Computed values

HSE06 on r²SCAN geometries predicts that a Ga atom (bonded to 5 O; 3.58 Å from the defect) at an O vacancy (charge +2; the missing O was bonded to 3 In; nearest metals In at 2.3 Å, In at 2.5 Å, In at 2.7 Å, Ga at 3.2 Å and Ga at 3.6 Å) in amorphous InGaZnO₄ with a low mass density of 4.75 g cm⁻³ (remark: such values missed their lab check; a learned potential made the glass) has a ⁷¹Ga quadrupole coupling constant (C_Q) of -13.6 MHz. r2SCAN predicts that a Ga atom (bonded to 4 O; 3.60 Å from the defect) at interstitial H (charge -1; as H on metal; nearest metals Ga at 1.5 Å, Ga at 3.0 Å, Ga at 3.1 Å, Ga at 3.1 Å and Ga at 3.2 Å) in amorphous Ga2O3 (remark: such values missed their lab check; a learned potential made the glass; usually not the lowest form at this charge) has a ⁷¹Ga quadrupole coupling constant (C_Q) of -24.1 MHz and an electric-field-gradient (EFG) asymmetry η of 0.59. LAK on r²SCAN geometries predicts that a Ga atom (bonded to 4 O at 1.81 to 1.88 Å) (the higher in coupling of 2 such) in a-GaZnO (Ga:Zn = 1:2) (defect-free, quenched sample 1) (remark: such values missed their lab check; a learned potential made the glass) has a ⁷¹Ga quadrupole coupling constant (C_Q) of 15.5 MHz. HSE06 on r²SCAN geometries gives a Ga atom (bonded to 4 O; 2.75 Å from the defect) at interstitial H (charge -1; as a hydroxyl; nearest metals Ga at 2.4 Å, Zn at 2.5 Å, Zn at 2.5 Å, In at 2.6 Å and Ga at 2.8 Å) in non-crystalline In–Ga–Zn oxide with [In]:[Ga]:[Zn] = 1:2:1 (remark: such values missed their lab check; a learned potential made the glass; metals trap two of the electrons, and in HSE06 such forms are almost never as stable as charge +1) a ⁷¹Ga quadrupole coupling constant (C_Q) of 27.5 MHz. HSE06 on r²SCAN geometries predicts that a Ga atom (bonded to 5 O; 3.88 Å from the defect) at an O vacancy holding two H (charge 0; as two H on metals; the missing O was bonded to 1 In and 2 Ga; nearest metals Ga at 1.9 Å, Ga at 2.0 Å, In at 2.3 Å, In at 3.2 Å and Ga at 3.2 Å) in amorphous In-Ga oxide (In:Ga = 3:1) (remark: such values missed their lab check; a learned potential made the glass) has a ⁷¹Ga quadrupole coupling constant (C_Q) of 7.7 MHz. LAK on r²SCAN geometries gives a Ga atom (bonded to 4 O; 3.76 Å from the defect) at an O vacancy (charge 0; the missing O was bonded to 2 In and 2 Zn; nearest metals Zn at 1.7 Å, In at 1.7 Å, In at 2.3 Å, Zn at 3.0 Å and Ga at 3.5 Å) in non-crystalline In–Ga–Zn oxide with [In]:[Ga]:[Zn] = 1:1:2 (remark: such values missed their lab check; a learned potential made the glass; the structure isn't a minimum in HSE06) a ⁷¹Ga quadrupole coupling constant (C_Q) of -11.6 MHz. r2SCAN gives a Ga atom (bonded to 4 O; 3.76 Å from the defect) at an O vacancy holding one H (charge -1; as H on metal; the missing O was bonded to 2 Ga and 1 Zn; nearest metals Ga at 1.8 Å, Zn at 2.0 Å, Ga at 2.4 Å, Zn at 2.5 Å and Zn at 3.1 Å) in non-crystalline In–Ga–Zn oxide with [In]:[Ga]:[Zn] = 1:3:6 (remark: such values missed their lab check; a learned potential made the glass; it may ionize in a larger cell; metals trap two of the electrons, and in HSE06 such forms are almost never as stable as charge +1) a ⁷¹Ga quadrupole coupling constant (C_Q) of -29.8 MHz and an electric-field-gradient (EFG) asymmetry η of 0.39. LAK on r²SCAN geometries predicts that a Ga atom (with a share of the trapped electrons; neighbours O at 1.88, 1.95 and 1.98 Å; nearest metal In at 2.60 Å; 2.37 Å from the defect) at interstitial H (charge -1; as a hydroxyl; nearest metals Ga at 2.4 Å, In at 2.7 Å, In at 2.8 Å, In at 2.8 Å and In at 3.2 Å) in amorphous In-Ga oxide (In:Ga = 2:1) (remark: such values missed their lab check; a learned potential made the glass; it may ionize in a larger cell; metals trap two of the electrons, and in HSE06 such forms are almost never as stable as charge +1) has a ⁷¹Ga quadrupole coupling constant (C_Q) of -21.0 MHz and an electric-field-gradient (EFG) asymmetry η of 0.43. r²SCAN with semicore states gives a Ga atom (bonded to 4 O at 1.79 to 1.93 Å) in a-InGaO (In:Ga = 1:1) (defect-free, quenched sample 2) (remark: such values missed their lab check; a learned potential made the glass) a ⁷¹Ga quadrupole coupling constant (C_Q) of 23.6 MHz. LAK on r²SCAN geometries predicts that a Ga atom (bonded to 4 O at 1.81 to 1.87 Å) in amorphous In-Ga-Zn oxide (In:Ga:Zn = 1:3:2) (defect-free, quenched sample 7) (remark: such values missed their lab check; a learned potential made the glass; the sign means little, as η is near 1) has a ⁷¹Ga quadrupole coupling constant (C_Q) of -13.7 MHz. LAK on r²SCAN geometries gives a Ga atom (bonded to 5 O; 3.19 Å from the defect) at an O vacancy holding two H (charge +2; as one H on metal and a hydroxyl; the missing O was bonded to 2 Ga and 2 Zn; nearest metals Ga at 1.8 Å, Zn at 2.2 Å, Ga at 2.3 Å, Zn at 2.5 Å and Ga at 3.2 Å) in a-GaZnO (Ga:Zn = 5:1) (remark: such values missed their lab check; a learned potential made the glass) a ⁷¹Ga quadrupole coupling constant (C_Q) of -19.4 MHz. HSE06 on r²SCAN geometries gives a Ga atom (bonded to 4 O; 3.12 Å from the defect) at interstitial H (charge -1; as H on metal; nearest metals Ga at 1.7 Å, Ga at 1.7 Å, Ga at 2.8 Å, Ga at 3.1 Å and Zn at 3.3 Å) in amorphous In-Ga-Zn oxide (In:Ga:Zn = 2:1:1) (remark: such values missed their lab check; a learned potential made the glass; usually not the lowest form at this charge; the sign means little, as η is near 1) a ⁷¹Ga quadrupole coupling constant (C_Q) of 18.3 MHz. r2SCAN gives a Ga atom (bonded to 4 O; 3.63 Å from the defect) at an O vacancy (charge +2; the missing O was bonded to 2 In and 2 Ga; nearest metals In at 2.1 Å, Ga at 2.4 Å, Ga at 2.5 Å, In at 2.5 Å and Ga at 3.6 Å) in amorphous In-Ga oxide (In:Ga = 1:2) (remark: such values missed their lab check; a learned potential made the glass) a ⁷¹Ga quadrupole coupling constant (C_Q) of -9.3 MHz and an electric-field-gradient (EFG) asymmetry η of 0.87. r2SCAN predicts that a Ga atom (neighbours O at 1.82, 1.84 and 1.96 Å; H at 1.59 Å; nearest metal In at 3.20 Å; 1.59 Å from the defect) at an O vacancy holding two H (charge +2; as one H on metal and a hydroxyl; the missing O was bonded to 2 In and 2 Ga; nearest metals Ga at 1.8 Å, Ga at 2.2 Å, In at 2.4 Å, In at 2.5 Å and Zn at 3.5 Å) in non-crystalline In–Ga–Zn oxide with [In]:[Ga]:[Zn] = 4:2:3 (remark: such values missed their lab check; a learned potential made the glass) has a ⁷¹Ga quadrupole coupling constant (C_Q) of 26.0 MHz and an electric-field-gradient (EFG) asymmetry η of 0.47. HSE06 on r²SCAN geometries predicts that a Ga atom (bonded to 4 O; 3.06 Å from the defect) at interstitial H (charge -1; as H on metal; nearest metals Ga at 1.7 Å, Zn at 1.8 Å, Zn at 2.7 Å, Ga at 3.0 Å and Ga at 3.1 Å) in non-crystalline In–Ga–Zn oxide with [In]:[Ga]:[Zn] = 2:2:1 (remark: such values missed their lab check; a learned potential made the glass; usually not the lowest form at this charge; the sign means little, as η is near 1) has a ⁷¹Ga quadrupole coupling constant (C_Q) of -19.2 MHz. HSE06 on r²SCAN geometries gives a Ga atom (bonded to 5 O; 2.51 Å from the defect) at an O vacancy holding two H (charge +2; as one H on metal and a hydroxyl; the missing O was bonded to 1 In and 2 Ga; nearest metals Ga at 2.0 Å, In at 2.0 Å, Ga at 2.5 Å, Zn at 3.5 Å and Ga at 3.5 Å) in non-crystalline In–Ga–Zn oxide with [In]:[Ga]:[Zn] = 2:3:1 (remark: such values missed their lab check; a learned potential made the glass) a ⁷¹Ga quadrupole coupling constant (C_Q) of -10.6 MHz.